DFT results

DFT-PBEsol run on ordered MgSn0.5Si0.5O3 (R3), uniaxial strain ε = -3% along [0001] finished: lattice parameter along the a axis = 5.069 angstrom, c-axis lattice parameter = 13.21 angstrom, volumetric mass density = 4.937 g/cm^3, average nearest-neighbour interatomic distance = 1.875 angstrom, shortest Sn–neighbor distance in the first coordination shell = 2.019 angstrom, largest Sn–ligand distance in the first coordination shell = 2.133 angstrom
hybrid DFT (HSE06) run on Sb2Se2Te (R-3m), -1% isotropic strain within the (0001) plane finished: computed band-gap energy = 0.44 eV
PBE+U run on Sr2Y2Ni4O11 (Cmmm) finished: E_f = -2.21 eV/atom
DFT-PBE run on ZrSi2CGe2 (P3m1) finished: electronic density of states near the Fermi level (within about 0.2 eV) = 0.472 states/eV per atom
rev-vdW-DF2 run on ordered MoS0.5Se0.25Te1.25 (P3m1) finished: lowest optical-branch frequency at the BZ center (negative for an imaginary mode) = 13.29 cm-1
DFT-PBEsol run on NbTi3Si4 (Pmmm) finished: volume = 14.5 Å³/atom
DFT (r2SCAN) run on HfZrTi2NbN5 (Imm2), uniaxial strain ε = +1% along [010] finished: electronic density of states near the Fermi level (within about 0.2 eV) = 0.402 states/eV per atom, elastic strain energy = 1.700 meV atom⁻¹, stress along the uniaxial loading direction (positive for tension) = 5.388 GPa
DFT-PBE run on CsPbBr3 (Pm-3m), fixed CsHgBr3 cell finished: electron effective mass = 0.16 m_e
DFT-PBEsol run on GaAl3N4 (Pmm2) finished: volume = 10.1 Å³/atom
PET-OMAD-S (machine-learned potential) run on ordered Hg0.75Zn0.25Se (P3m1) finished: elastic tensor component C44 = 13.88 GPa, ν_VRH = 0.364, longitudinal wave speed cL in a polycrystal = 3.110 km s⁻¹, polycrystalline transverse sound velocity = 1.437 km s⁻¹, elastic Debye temperature θD = 160.3 K
optB88-vdW run on ordered ScTa0.5Nb0.5O4 (P2) (remark: doubtful) finished: hole conductivity effective mass (directional harmonic mean) = 2.495 m_e
DFT-PBE run on KLaZr2O6 (Pmma), -1.5% isotropic strain within the (001) plane finished: volume = 13.9 Å³/atom